{"formula": "cubic Pt", "sg": "Fm-3m, cubic", "case": "germanium replacing platinum at the intrinsic stacking fault on the (111) plane", "xc": "r2SCAN meta-GGA", "remark": "this method missed its lab check", "Δγ per 1% of sites (dilute random solution estimate) [mJ/m²]": -5.1}
{"formula": "hexagonal Re", "sg": "P6_3/mmc, hexagonal", "case": "Fe substituting for Re at the I2 intrinsic stacking fault on (0001)", "xc": "r2SCAN meta-GGA", "remark": "this method missed its lab check", "Δγ per 1% of sites (dilute random solution estimate) [mJ/m²]": -5.5}